Density: calculated and measured

### PI3 (P63)
| source | value | notes |
|---|---|---|
| optB86b-vdW | 4.45 g/cm³ | calculated |
| r²SCAN | 3.91 g/cm³ | calculated |
| r2SCAN+D4 | 4.17 g/cm³ | calculated |
| expt. | 4.18 g/cm³ | hexagonal, X-ray density |
| expt. | 4.2 g/cm³ | - |

### GdSi (Pnma)
| source | value | notes |
|---|---|---|
| PBEsol | 7.147 g/cm³ | calculated |
| PBE | 6.89 g/cm³ | calculated |
| r²SCAN | 6.89 g/cm³ | calculated |
| expt. | 6.976 g/cm³ | X-ray |

### Cs2GeP4O13 (P-1)
| source | value | notes |
|---|---|---|
| r²SCAN | 3.61 g/cm³ | calculated |
| expt. | 3.66 g/cm³ | triclinic, single crystal, 298 K, calculated from X-ray cell, single-crystal X-ray diffraction |

### Li2SiF6 (P321)
| source | value | notes |
|---|---|---|
| HSE06 | 2.9 g/cm³ | calculated |
| r2SCAN+rVV10 | 3.05 g/cm³ | calculated |
| r²SCAN | 2.99 g/cm³ | calculated |
| expt. | 2.8 g/cm³ | hexagonal |
| expt. | 2.914 g/cm³ | trigonal, X-ray density |

### CaCu5-type LaCo5
| source | value | notes |
|---|---|---|
| PBE | 8.285 g/cm³ | calculated |
| PBEsol | 8.72 g/cm³ | calculated |
| r²SCAN | 8.18 g/cm³ | calculated |
| expt. | 8.03 g/cm³ | approximate |
| expt. | 7.983 g/cm³ | CaCu5 type, X-ray density |
| expt. | 8 g/cm³ | CaCu5 type |
| expt. | 8.05 g/cm³ | CaCu5 type |

### CeNi5 (P6/mmm)
| source | value | notes |
|---|---|---|
| PBE | 8.7 g/cm³ | calculated |
| r²SCAN | 8.96 g/cm³ | calculated |
| expt. | 8.75 g/cm³ | CaCu5 type, X-ray density from lattice constants |

### Na2Se2 (P63/mmc)
| source | value | notes |
|---|---|---|
| HSE06 | 3.299 g/cm³ | calculated |
| PBEsol | 3.435 g/cm³ | calculated |
| r²SCAN | 3.35 g/cm³ | calculated |
| expt. | 3.35 g/cm³ | Li2O2 type |

### Bi2O3 (P-4b2)
| source | value | notes |
|---|---|---|
| r²SCAN | 8.345 g/cm³ | calculated |
| expt. | 9195 kg/m³, or 9.195 g/cm³ | β, 298 K |

### Mn (P4132)
| source | value | notes |
|---|---|---|
| r²SCAN | 6.39 g/cm³ | calculated |
| expt. | 7.24 g/cm³ | β, 298 K, X-ray density |
| expt. | 7.245 g/cm³ | β, 298 K |
| expt. | 7.26 g/cm³ | β, 293 K |
| expt. | 7.325 g/cm³ | β, cubic, A13, high-temperature phase, actual measurement temperature unclear |

### Sr2ZnGe2OS6 (P-421m)
| source | value | notes |
|---|---|---|
| r²SCAN | 3.57 g/cm³ | calculated |
| r2SCANh | 3.57 g/cm³ | calculated |
| HSE06 | 3.538 g/cm³ | calculated |
| expt. | 3.61 g/cm³ | tetragonal, experimental density |
| expt. | 3.56 g/cm³ | tetragonal, calculated from X-ray cell |
| expt. | 3.588 g/cm³ | tetragonal, calculated from X-ray cell |

### jagüéite (Cu2Pd3Se4)
| source | value | notes |
|---|---|---|
| PBEsol | 8.32 g/cm³ | calculated |
| r2SCAN+rVV10 | 8.11 g/cm³ | calculated |
| r²SCAN | 7.91 g/cm³ | calculated |
| expt. | 8.02 g/cm³ | jagueite, natural, slightly Ag-bearing, X-ray density |

### Zn3As2 (P42/nmc)
| source | value | notes |
|---|---|---|
| PBEsol | 5.771 g/cm³ | calculated |
| r²SCAN | 5.66 g/cm³ | calculated |
| PBE | 5.434 g/cm³ | calculated |
| expt. | 5.578 g/cm³ | D5_9, tetragonal |

### ReP4 (Pbca)
| source | value | notes |
|---|---|---|
| r²SCAN | 6.54 g/cm³ | calculated |
| expt. | 6.6 g/cm³ | orthorhombic, 298 K, X-ray density |

### strontiohurlbutite (SrBe2(PO4)2)
| source | value | notes |
|---|---|---|
| r²SCAN | 3.24 g/cm³ | calculated |
| expt. | 3.244 g/cm³ | strontiohurlbutite, calculated from X-ray cell, X-ray diffraction |

### Na2BaTi2Si4O14 (Ima2)
| source | value | notes |
|---|---|---|
| r²SCAN | 3.48 g/cm³ | calculated |
| expt. | 3.432 g/cm³ | batisite |

### antifluorite Na2S (Fm-3m)
| source | value | notes |
|---|---|---|
| PBE | 1.835 g/cm³ | calculated |
| PBEsol | 1.882 g/cm³ | calculated |
| r²SCAN | 1.88 g/cm³ | calculated |
| expt. | 1.86 g/cm³ | 298 K |